First-principles data

1. orthorhombic CaLa2ZrSe6 (calcium lanthanum zirconium selenide) (No. 58): DFT (r2SCAN) magnetic moment per atom 0.00 μB per atom
2. cubic LiFeGa2 intermetallic (No. 225): DFT (r2SCAN) magnetic moment per atom 0.00 μB per atom